Calculated properties

At the r2SCAN+rVV10//rev-vdW-DF2 level, Cl adatom layer on the (111) face of molybdenum (slab area 1.2 × 10⁻¹⁴ cm² per cell) shows an adlayer formation energy per adsorbate at 0.8/nm², with gas-phase Cl$_{2}$ as the reference state of -3.29 eV, an adlayer formation energy per adsorbate at 3.3/nm², with gas-phase Cl$_{2}$ as the reference state of -3.40 eV, an adlayer formation energy per adsorbate at 5.8/nm², with gas-phase Cl$_{2}$ as the reference state of -3.42 eV, an adlayer formation energy per adsorbate at 6.7/nm², with gas-phase Cl$_{2}$ as the reference state of -3.34 eV, an adlayer formation energy per adsorbate at 7.5/nm², with gas-phase Cl$_{2}$ as the reference state of -3.21 eV and an adlayer formation energy per adsorbate at 9.2/nm², with gas-phase Cl$_{2}$ as the reference state of -2.92 eV.
At the optB88-vdW//rev-vdW-DF2 level, the Si-terminated hexagonal MoSi$_{2}$(10$\bar{1}$1) surface with a layer of adsorbed F atoms (slab area 1.07 × 10⁻¹⁴ cm² per cell) (remark: not checked against measurements; the surface itself rearranges) shows an adlayer formation energy per adsorbate at 3.7/nm², with gas-phase F$_{2}$ as the reference state of -4.00 eV, an adlayer formation energy per adsorbate at 7.5/nm², with gas-phase F$_{2}$ as the reference state of -4.04 eV and an adlayer formation energy per adsorbate at 11.2/nm², with gas-phase F$_{2}$ as the reference state of -4.05 eV.
According to RPBE//rev-vdW-DF2, an adlayer of atomic Si on Si/Ti-terminated C54-TiSi2(131) (axes a < b < c) (slab area 1.11 × 10⁻¹⁴ cm² per cell) (remark: not checked against measurements) has a mean formation energy per adsorbate at 17.2 per nm², against SiH$_{4}$(g) and H$_{2}$(g) of 0.07 eV.
At the rev-vdW-DF2 level, an atomic I adlayer on the Ni/Si-terminated NiSi(010) surface (b < a < c) (slab area 1.16 × 10⁻¹⁴ cm² per cell) (remark: not checked against measurements) shows an adlayer formation energy per adsorbate at 0.9/nm², with gas-phase I2 as the reference state of -1.58 eV, an adlayer formation energy per adsorbate at 1.7/nm², with gas-phase I2 as the reference state of -1.58 eV, an adlayer formation energy per adsorbate at 2.6/nm², with gas-phase I2 as the reference state of -1.60 eV, an adlayer formation energy per adsorbate at 3.5/nm², with gas-phase I2 as the reference state of -1.59 eV, an adlayer formation energy per adsorbate at 4.3/nm², with gas-phase I2 as the reference state of -1.58 eV and an adlayer formation energy per adsorbate at 5.2/nm², with gas-phase I2 as the reference state of -1.56 eV.
According to RPBE//rev-vdW-DF2, C adatom layer on the (211) face of rhodium (slab area 1.07 × 10⁻¹⁴ cm² per cell) has a mean formation energy per adsorbate at 0.9 per nm², against CH$_{4}$(g) and H$_{2}$(g) of 1.34 eV and a mean formation energy per adsorbate at 3.7 per nm², against CH$_{4}$(g) and H$_{2}$(g) of 1.57 eV.
At the rev-vdW-DF2 level, an overlayer of CH on Si-terminated Mo$_{3}$Si(110) (slab area 1.35 × 10⁻¹⁴ cm² per cell) (remark: not checked against measurements) shows a mean formation energy per adsorbate at 0.7 per nm², against CH$_{4}$(g) and H$_{2}$(g) of 1.29 eV, a mean formation energy per adsorbate at 3.0 per nm², against CH$_{4}$(g) and H$_{2}$(g) of 1.27 eV, a mean formation energy per adsorbate at 5.9 per nm², against CH$_{4}$(g) and H$_{2}$(g) of 1.34 eV, a mean formation energy per adsorbate at 8.9 per nm², against CH$_{4}$(g) and H$_{2}$(g) of 1.42 eV and a mean formation energy per adsorbate at 11.8 per nm², against CH$_{4}$(g) and H$_{2}$(g) of 1.50 eV.
According to optB88-vdW//rev-vdW-DF2, an adlayer of EtCp on Ru(0001) (1.02 nm² cell) (remark: not checked against measurements) has a mean formation energy per adsorbate at 1.0 per nm², against CH$_{4}$(g) and H$_{2}$(g) of 4.66 eV, a mean formation energy per adsorbate at 2.0 per nm², against CH$_{4}$(g) and H$_{2}$(g) of 4.80 eV, a mean formation energy per adsorbate at 2.9 per nm², against CH$_{4}$(g) and H$_{2}$(g) of 5.01 eV and a mean formation energy per adsorbate at 3.9 per nm², against CH$_{4}$(g) and H$_{2}$(g) of 5.67 eV.
At the optB88-vdW//rev-vdW-DF2 level, P adatom layer on the (111) face of iridium (slab area 1.03 × 10⁻¹⁴ cm² per cell) (remark: the surface itself rearranges; at best metastable in rev-vdW-DF2) shows a mean formation energy per adsorbate at 16.5 per nm², against PH$_{3}$(g) and H$_{2}$(g) of -0.81 eV.